DFT results

monoclinic scandium oxide, Sc vacancy defect, most favourable growth environment for this defect, position 4i, (x, y, z) = (0.19, 0, 0.14) by r2SCAN with HSE06 band edges (remark: further charges may be stable) → ΔHf (EF = E_VBM + Eg/2) 1.02 eV
RbNa2TmF6 (R3), O substituting for F, Wyckoff position 9b at (0.01, 0.34, 0.13), most favourable chemical potential limit for the defect by r2SCAN with HSE06 band edges → ΔHf (EF = E_VBM + Eg/2) 1.76 eV
Mg2P2Se6 (R-3), Se vacancy, in the growth that favours it most by r2SCAN+rVV10 with HSE06 band edges (remark: further charges may be stable) → ΔHf (EF = E_VBM + Eg/2) 1.01 eV
AgMg2InTe4 (I-42m), Mg vacancy, in the growth that favours it most by r2SCAN+rVV10 with HSE06 band edges (remark: further charges may be stable) → ΔHf (EF = E_VBM + Eg/2) 1.21 eV
Cu2MgSiS4 (I-42m), Al substituting for Si, optimal growth conditions for forming the defect by r2SCAN with HSE06 band edges → ΔHf (EF = E_VBM + Eg/2) -0.02 eV
Ga4TiO8 (C2/m), F substituting for O, most favourable growth environment for this defect, position 4i, (x, y, z) = (0.17, 0, 0.22) by r2SCAN with HSE06 band edges (remark: further charges may be stable) → ΔHf (EF = E_VBM + Eg/2) -1.42 eV
YMgInS4 (Imma), In vacancy defect, optimal growth conditions for forming the defect by r2SCAN with HSE06 band edges → ΔHf (EF = E_VBM + Eg/2) 1.88 eV
BaAgSeF (P4/nmm), Br substituting for Se, optimal growth conditions for forming the defect by r2SCAN with HSE06 band edges (remark: further charges may be stable) → ΔHf (EF = E_VBM + Eg/2) 1.15 eV
wurtzite AlAs (P63mc), Be on Al's site, in the growth that favours it most by r2SCAN with HSE06 band edges → ΔHf (EF = E_VBM + Eg/2) -0.12 eV
pyrite-type PtP2 (Pa-3), interstitial H, in the growth that favours it most by r2SCAN with HSE06 band edges → ΔHf (EF = E_VBM + Eg/2) 2.45 eV
CaBi4O9 (P2/c), F substituting for O, Wyckoff position 4g (0.27, 0.05, 0.95), in equilibrium with the host's decomposition products by r2SCAN with HSE06 band edges (remark: further charges may be stable) → ΔHf (EF = E_VBM + Eg/2) 0.73 eV
Sr2TiO3F2 (P4/nmm), antisite O on the F sublattice, 2c site (0.25, 0.25, 0.56), most favorable growth conditions for this defect by r2SCAN with HSE06 band edges (remark: further charges may be stable) → ΔHf (EF = E_VBM + Eg/2) -0.16 eV
Mg2SnSiAs4 (I-4), Al on Si's site, in the growth that favours it most by r2SCAN+rVV10 with HSE06 band edges → ΔHf (EF = E_VBM + Eg/2) 0.33 eV
hexaindium heptasulfide (P21/m), Br substituting for S, 2e site at (0.56, 0.25, 0.59), most favorable growth conditions for the defect by r2SCAN with HSE06 band edges → ΔHf (EF = E_VBM + Eg/2) 0.29 eV
YScO3 (P63cm), Cl on O's site, site 6c at 0.36 0 0.44, in the growth that favours it most by r2SCAN with HSE06 band edges (remark: further charges may be stable) → ΔHf (EF = E_VBM + Eg/2) -0.16 eV
tetragonal PbTiO3 (P4mm), interstitial Ru, in the growth that favours it most by r2SCAN with HSE06 band edges (remark: further charges may be stable) → ΔHf (EF = E_VBM + Eg/2) 3.02 eV